First-principles data

We ran DFT (r2SCAN) on Ca1 Cu1 La1 Pt1 (space group Amm2) and found that its shear modulus is 22.9 GPa, its Young's modulus is 61.0 GPa, its Poisson ratio is 0.33, its density is 7.49 g/cm³, its hydrostatic bulk modulus is 60.1 GPa and its universal anisotropy index is 0.12.